DFT results

Task: estimate the rev-vdW-DF2 result for the surface reaction CH3C(CH3)N(ads) + O(ads) → CH3C(CH2)N(ads) + OH(ads) on W(110) (remark: not checked against measurements).
Answer: reaction energy (each species adsorbed separately) 0.58 eV

Q: What does r2SCAN+rVV10 give for the reaction Ru(EtCp)(NC4H4) → C11H12NRu* + H* (by C-H scission; Ru(EtCp)(NC4H4) = (ethylcyclopentadienyl)(pyrrolyl)ruthenium) on clean Ru(0001) (surface cell area 1.01 nm²) (remark: not checked against measurements)?
A: The reaction energy (from the separated reactants to the adsorbed products) is -4.10 eV.